Calculated properties

- GeNbSbO$_{5}$ (P2$_{1}$/c, No. 14): r2SCAN+rVV10 ρ$_{calc}$ 5.34 g/cm^3, energy relative to competing phases 122 meV atom⁻¹, cohesive energy per atom 5.52 eV per atom
- VRhGa2 (P4/nmm): r2SCAN ρ$_{calc}$ 8.70 g/cm^3, energy relative to competing phases 62 meV atom⁻¹, cohesive energy per atom 4.40 eV per atom, DOS(E$_{F}$) 0.70 per eV per atom
- Y2C3Sb (P1), no spin: r2SCAN+rVV10 ρ$_{calc}$ 5.08 g/cm^3, cohesive energy per atom 6.35 eV per atom, DOS(E$_{F}$) 0.209 per eV per atom
- Y$_{4}$ZrSi (C2/m, No. 12): r2SCAN ρ$_{calc}$ 4.63 g/cm^3, energy relative to competing phases 70 meV atom⁻¹, cohesive energy per atom 4.78 eV per atom, DOS(E$_{F}$) 0.82 per eV per atom
- Ni$_{3}$SnTe$_{4}$ (P$\bar{3}$m1, No. 164): r2SCAN+rVV10 ρ$_{calc}$ 7.80 g/cm^3, energy relative to competing phases 128 meV atom⁻¹, cohesive energy per atom 3.67 eV per atom, DOS(E$_{F}$) 0.37 per eV per atom
- Sc$_{3}$RhO$_{6}$ (R$\bar{3}$, No. 148): r2SCAN+rVV10 ρ$_{calc}$ 4.81 g/cm^3, energy relative to competing phases 11 meV atom⁻¹, cohesive energy per atom 6.70 eV per atom
- chalcopyrite AuInTe$_{2}$: r2SCAN+rVV10 ρ$_{calc}$ 7.18 g/cm^3, cohesive energy per atom 3.11 eV per atom, DOS(E$_{F}$) 0.004 per eV per atom
- AuGaHfO3 (P21/c): r2SCAN ρ$_{calc}$ 10.01 g/cm^3, energy relative to competing phases 73 meV atom⁻¹, cohesive energy per atom 5.96 eV per atom, DOS(E$_{F}$) 0.03 per eV per atom
- Cu3(BO3)2 (P-62m): r2SCAN+U ρ$_{calc}$ 2.91 g/cm^3, energy relative to competing phases 136 meV atom⁻¹
- Zr$_{2}$MoN$_{3}$ (Cmcm, No. 63): r2SCAN ρ$_{calc}$ 7.86 g/cm^3, energy relative to competing phases 94 meV atom⁻¹, cohesive energy per atom 6.64 eV per atom, DOS(E$_{F}$) 0.30 per eV per atom
- PtMoS4 (P42/mcm): r2SCAN+rVV10 ρ$_{calc}$ 4.57 g/cm^3, energy relative to competing phases 284 meV atom⁻¹, cohesive energy per atom 4.51 eV per atom
- SrLa$_{2}$ZnO$_{5}$ (Pnma, No. 62): r2SCAN ρ$_{calc}$ 6.08 g/cm^3, energy relative to competing phases 78 meV atom⁻¹, cohesive energy per atom 5.81 eV per atom
- HoGaBr6 (P-1): r2SCAN+rVV10 ρ$_{calc}$ 4.47 g/cm^3, energy relative to competing phases 4 meV atom⁻¹
- BaFe$_{2}$GeSe$_{6}$ (P4/mbm, No. 127): r2SCAN ρ$_{calc}$ 4.40 g/cm^3, energy relative to competing phases 228 meV atom⁻¹, cohesive energy per atom 3.63 eV per atom
- Pt$_{3}$P$_{4}$ (Pc, No. 7): r2SCAN+rVV10 ρ$_{calc}$ 10.78 g/cm^3, energy relative to competing phases 57 meV atom⁻¹, cohesive energy per atom 5.30 eV per atom, DOS(E$_{F}$) 0.11 per eV per atom
- BaCr$_{5}$Fe$_{3}$ (P4/nmm, No. 129): r2SCAN ρ$_{calc}$ 5.82 g/cm^3, energy relative to competing phases 295 meV atom⁻¹, cohesive energy per atom 3.42 eV per atom, DOS(E$_{F}$) 0.67 per eV per atom
- MnAgAs (P4/nmm): r2SCAN ρ$_{calc}$ 7.35 g/cm^3, cohesive energy per atom 3.19 eV per atom, DOS(E$_{F}$) 0.183 per eV per atom
- Sc$_{3}$B$_{4}$ (Immm, No. 71): r2SCAN ρ$_{calc}$ 3.53 g/cm^3, cohesive energy per atom 5.97 eV per atom, DOS(E$_{F}$) 0.41 per eV per atom
- Zn$_{2}$TiTe$_{4}$ (P2, No. 3): r2SCAN+rVV10 ρ$_{calc}$ 5.92 g/cm^3, energy relative to competing phases 57 meV atom⁻¹, cohesive energy per atom 3.22 eV per atom, DOS(E$_{F}$) 0.16 per eV per atom
- Cs$_{2}$ZnSn (Cmcm, No. 63): r2SCAN ρ$_{calc}$ 4.23 g/cm^3, energy relative to competing phases -33 meV atom⁻¹, cohesive energy per atom 1.78 eV per atom
- diamond (carbon): r2SCAN+rVV10 ρ$_{calc}$ 3.54 g/cm^3, cohesive energy per atom 7.64 eV per atom; vs experimental value: density = 3.51 g/cm³ (cubic), cohesive energy = 711 kJ/mol (diamond, 0 K)
- TiVMn3Sn (P3m1): r2SCAN ρ$_{calc}$ 6.91 g/cm^3, cohesive energy per atom 3.91 eV per atom, DOS(E$_{F}$) 0.644 per eV per atom
- LiVF$_{3}$ (R3c, No. 161): r2SCAN+U ρ$_{calc}$ 3.51 g/cm^3, energy relative to competing phases 23 meV atom⁻¹
- MgMo2O5 (Cmcm): r2SCAN+U ρ$_{calc}$ 4.89 g/cm^3, energy relative to competing phases 95 meV atom⁻¹
- Zr4TaNbN6 (P-6m2): r2SCAN ρ$_{calc}$ 8.67 g/cm^3, energy relative to competing phases 68 meV atom⁻¹, cohesive energy per atom 7.17 eV per atom, DOS(E$_{F}$) 0.08 per eV per atom
- Sr$_{8}$YV$_{3}$O$_{16}$ (I4/m, No. 87): r2SCAN+U ρ$_{calc}$ 5.04 g/cm^3, energy relative to competing phases 42 meV atom⁻¹
- gallium(II) selenide (Pa$\bar{3}$, No. 205): vdW-DF-cx ρ$_{calc}$ 5.47 g/cm^3, energy relative to competing phases 192 meV atom⁻¹; vs experimental value: GaSe (hexagonal): density = 5.03 g/cm³ (300 K)
- Nd$_{2}$TiVO$_{6}$ (C2/c, No. 15): r2SCAN ρ$_{calc}$ 6.73 g/cm^3, energy relative to competing phases 31 meV atom⁻¹
- Zn$_{3}$MnVN$_{4}$ (P2, No. 3): r2SCAN ρ$_{calc}$ 5.77 g/cm^3, energy relative to competing phases 67 meV atom⁻¹, cohesive energy per atom 3.96 eV per atom, DOS(E$_{F}$) 0.12 per eV per atom
- AlTaWO$_{7}$ (P6$_{3}$mc, No. 186): r2SCAN+rVV10 ρ$_{calc}$ 6.76 g/cm^3, energy relative to competing phases 139 meV atom⁻¹, cohesive energy per atom 6.79 eV per atom
- RuNbO5 (P21/c): r2SCAN+rVV10 ρ$_{calc}$ 5.83 g/cm^3, energy relative to competing phases 18 meV atom⁻¹, cohesive energy per atom 5.94 eV per atom
- CrI2 (I41/amd): r2SCAN+rVV10 ρ$_{calc}$ 5.09 g/cm^3, energy relative to competing phases -19 meV atom⁻¹, cohesive energy per atom 2.81 eV per atom; vs experimental value: CrI2 (phase not stated): density = 5.1 g/cm³ (298 K), cohesive energy = 2.65 eV per atom (heats of formation)